Computed values

Task: estimate the MVS result for NiPt₂Co in P4/mmm.
Answer: electronic DOS in a window of about ±0.2 eV centered on the Fermi energy 1.012 states/eV per atom, average v_F 3.708 10⁵ m/s, degree of spin polarisation around E_F -70.29 % and max. atomic spin moment m_s 2.203 μ_B

Task: estimate the LDA result for the (1 1 0) surface plane of Ag₂SiAs₂ in I-42d (7.2 Å slab).
Answer: IP 5.10 eV

Q: What does LDA give for AgSbH₄F₂ in I4/mmm?
A: The calculated energy band gap is 0.00 eV.

Task: estimate the optPBE-vdW result for the (10-10) surface of UOs2 in P63/mmc (14.0 Å film).
Answer: work function Φ 4.10 eV

Q: What does r²SCAN give for the neutral Zr vacancy (VZr) in ZnNiCoZr in F-43m (vs. pure elements, 32 atoms/cell) (remark: doubtful: it includes the strain energy of another functional's geometry)?
A: The formation enthalpy is 3.09 eV.

Task: estimate the r²SCAN result for neutral interstitial Ga (Gaᵢ) in GaBaNaF₆ in P312 (27-atom simulation cell).
Answer: total magnetic moment per cell 1 μ_B and max. atomic spin moment m_s 0.133 μ_B

Task: estimate the LDA result for Bi substituting for Sn (BiSn) (3-fold site) in Sn₃Co₂Y₃ in P-1 (sublattice concentration 1/12) (remark: doubtful: it includes the strain energy of another functional's geometry).
Answer: substitution energy 0.56 eV

Q: What does LDA give for ordered In₀.₂₅Al₀.₇₅As₀.₂₅Sb₀.₇₅ in Cm?
A: The directional harmonic mean hole mass ⟨1/m_h*⟩⁻¹ is 0.121 m₀.

Q: What does LDA give for a (110) film of MgC2 (about 14 Å thick, with Ge for the outermost C)?
A: The IP is 5.47 eV.

Task: estimate the HSE06 result for the neutral Ti vacancy (VTi) (next to 8 Ir, 2 Nb and 2 Ti) in Ir₆NbTi₅ in Immm (24-atom simulation cell).
Answer: electronic DOS in a window of about ±0.4 eV centered on the Fermi energy 0.438 states/eV per atom

Q: What does HSE06 give for Zn substituting for Ga (ZnGa) in GaCoFeHf in F-43m (sublattice concentration 1/8)?
A: The electronic DOS in a window of about ±0.4 eV centered on the Fermi energy is 0.210 states/eV per atom.

Q: What does HSE06 give for the (010) surface of Pt5NiGe4 in Amm2 (3.5 Å film)?
A: The CBM depth below vacuum is 4.74 eV.

Q: What does HISS give for a (001) film of Nb2Ru (about 10 Å thick)?
A: The electronic DOS in a window of about ±0.2 eV centered on the Fermi energy is 1.206 states/eV per atom.

Q: What does PET-OMat-S (machine-learned potential) give for Sr3MgIn2 in P4/mmm (remark: doubtful: it relaxed to a cell whose proportions differ from the given one's by over 8%)?
A: The G_Hill is 17.80 GPa, the polycrystalline Young's modulus (Hill) is 43.45 GPa, the single-crystal elastic constant C11 is 41.90 GPa, the single-crystal elastic constant C12 is 17.63 GPa, the single-crystal elastic constant C13 is 18.64 GPa and the single-crystal elastic constant C33 is 39.29 GPa.

Q: What does optB88-vdW give for BiHfMg in I4/mmm (remark: doubtful: it includes the strain energy of another functional's geometry)?
A: The formation energy is -0.18 eV per atom.

Q: What does r²SCAN give for Ti₂CSi MAX phase?
A: The electronic DOS in a window of about ±0.4 eV centered on the Fermi energy is 0.366 states/eV per atom.